First-principles data

An isolated sheet of BiAgPCl (+2% biaxial strain in its plane) was studied in DFT (LDA) (remark: without LO-TO splitting), where its highest Γ-point phonon frequency equals 296 1/cm.
orthorhombic MoW3O12 [Pmm2] (+2.4% uniaxial strain along [010]) was studied in DFT-PBE, where its volume equals 14 Å^3/atom.